Computed values

When monoclinic NiCuGe₃O₈ [Cm] (-0.75% isotropic strain within the (100) plane) is calculated with PBEsol, the atomic volume is 10.2 A^3/atom.
We ran vdW-DF2 on cubic BiIn₄Sb₃ [P4̄3m] ([001] axis strained uniaxially by +2.4%) and found that its lowest ω_opt(Γ) (< 0 if imaginary) is 28.95 1/cm.
We ran r2SCAN on wurtzite MgTe [P63mc] (+3% biaxial strain in the (0001) plane, other dimensions held) and found that its strain energy per atom is 15.67 meV atom⁻¹ and its ⟨σ∥⟩ (tension positive) is 2.339 GPa.
We ran DD-r2SCANH on tetragonal AlCd₂LiSe₄ [I4̄] (at 8 GPa) and found that its calculated band gap Eg is 3.67 eV.